Simulation summary

## CrNiP in Pnma, (100) surface, ending in Cr over Ni
r2SCAN results
surface energy σ: 1.7 J m⁻²

## CuSrO2 in Cmcm, #63, (001) surface plane, top layer CuSrO2, then CuSrO2
r2SCAN results
surface energy σ: 1.1 J m⁻²

## Na2Mg2NiH6 in Pnma, (110) surface, ending in NaH over NaMg2H2
r2SCAN results
surface energy σ: 0.6 J m⁻²

## IrRhHfMg in F-43m, #216, (100) surface plane, top layer half a plane of MgHf, then RhIr
r2SCAN results
surface energy σ: 2.7 J m⁻²

## Fe4NbTi in F-43m, #216, (100) surface plane, top layer half a plane of Ti, then 2 Fe
r2SCAN results
surface energy σ: 2.7 J m⁻²

## Cr3Si-type Nb3Sb, (110) surface plane, top layer half a plane of Sb, then Nb
r2SCAN results
surface energy σ: 2.1 J m⁻²

## CuInSeS in Cc, (010) surface, ending in CuS over In
r2SCAN results
surface energy σ: 0.5 J m⁻²

## Nb3ZrO6 in R-3, #148, (21-34) surface plane, top layer Nb3ZrO6, then Nb3ZrO6
r2SCAN results
surface energy σ: 1.5 J m⁻²

## Pu2C3-type lanthanum sesquicarbide, (100) surface plane, top layer half a plane of C, then La2C
r2SCAN results
surface energy σ: 0.9 J m⁻²

## IrTiP in Pnma, #62, (001) surface plane, top layer Ti, then P
r2SCAN results
surface energy σ: 2.3 J m⁻²

## Na2CuP2O7 in C2/c, (100) surface, ending in Na over O
r2SCAN results
surface energy σ: 0.5 J m⁻²

## SRO in P21/m, #11, (11-1) surface plane, top layer O, then O and Ru
r2SCAN results
surface energy σ: 1.2 J m⁻²

## ordered Ta0.5Nb2.5C2 in C2/m, #12, (100) surface plane, top layer Nb2C, then TaNbC2
r2SCAN results
surface energy σ: 2.4 J m⁻²

## dinickel boride in I4/mcm, #140, (110) surface plane, top layer half a plane of Ni, then Ni
r2SCAN results
surface energy σ: 2.7 J m⁻²

## ordered Sr0.5Ca0.5O in I41/amd, #141, (101) surface plane, top layer SrO, then CaO
r2SCAN results
surface energy σ: 1.0 J m⁻²

## SnO in Pmn21, (130) surface, ending in SnO over SnO
r2SCAN+rVV10 results
surface energy σ: 0.5 J m⁻²

## wadsleyite (magnesium orthosilicate), (001) surface plane, top layer half a plane of Mg2O8, then Mg
r2SCAN results
surface energy σ: 1.6 J m⁻²

## Ba3As14 in P21/c, (010) surface, ending in half a plane of BaAs2 over As, As, As, Ba, As, 2 As, 2 As, As, Ba, As, As, As and BaAs2
r2SCAN+rVV10 results
surface energy σ: 0.5 J m⁻²

## WYC2 in Pnma, #62, (001) surface plane, top layer C, then W
r2SCAN results
surface energy σ: 1.8 J m⁻²

## MgHgS2 in Cm, (010) surface, ending in MgHgS2 over MgHgS2
r2SCAN results
surface energy σ: 0.4 J m⁻²

## Al2Sc6N in Fm-3m, #225, (110) surface plane, top layer half a plane of Sc, then Sc2Al2N
r2SCAN results
surface energy σ: 1.6 J m⁻²

## PdNiBa6 in P-31c, #163, (10-10) surface plane, top layer half a plane of Ba4Ni2, then Ba4Pd
r2SCAN results
surface energy σ: 0.4 J m⁻²

## CdBaSbF in P4/nmm, #129, (101) surface plane, top layer Sb, then CdF
r2SCAN+rVV10 results
surface energy σ: 0.7 J m⁻²

## VBa2S4 in P21/m, #11, (10-1) surface plane, top layer Ba, then S
r2SCAN+rVV10 results
surface energy σ: 0.4 J m⁻²